r²SCAN run on LaSc3 (Imm2) finished: formation energy = 0.10 eV/atom
r2SCAN+rVV10 run on C20H8N2S4 (P21/c) finished: nearest neighbours (C–H) = 1.08 Å, nearest neighbours (C–N) = 1.33 Å, nearest neighbours (C–C) = 1.37 Å, nearest neighbours (C–S) = 1.72 Å
r²SCAN run on Sc3SnO (P4/mbm) (remark: metallic, and in good metals electrons carry most of the heat) finished: bulk over shear modulus = 2.00, longitudinal sound speed = 5.83 km/s, transverse sound speed = 3.19 km/s, mean sound speed = 3.56 km/s, Debye temperature = 407 K, minimum lattice thermal conductivity = 1.0 W/(m K)
r²SCAN run on V3WCr (C2/m) finished: interband ε2 (0.5 eV) = 71, interband ε2 (0.75 eV) = 33, interband ε2 (1 eV) = 27, interband ε2 (1.25 eV) = 26, interband ε2 (1.5 eV) = 28, interband ε2 (2 eV) = 26
r²SCAN run on Cr2MnAl (P4mm) finished: states at the Fermi level = 0.58 per eV per atom
r²SCAN run on ScTiAs (I4/mmm) finished: field gradient Vzz (Sc) = -2.35 ×10²¹ V/m², field gradient's asymmetry (Sc) = 0.01, quadrupole coupling size (Sc) = 12.5 MHz, highest NQR line (Sc) = 2.67 MHz, field gradient Vzz (Ti) = -2.12 ×10²¹ V/m², field gradient's asymmetry (Ti) = 0.40
r2SCAN + SOC run on ZnTeF6 (R-3) finished: valence spin splitting = 0.00 meV, valence spin splitting coefficient α = 0.00 eV Å, conduction spin splitting = 0.00 meV, conduction spin splitting coefficient α = 0.00 eV Å
r2SCAN+rVV10 run on C11H14ClNO3S (P-1) finished: quadrupole coupling size (S) = 9.03 MHz, highest NQR line (S) = 4.53 MHz, field gradient Vzz (Cl) = 36.0 ×10²¹ V/m², field gradient's asymmetry (Cl) = 0.17, quadrupole coupling size (Cl) = 71.1 MHz, highest NQR line (Cl) = 35.7 MHz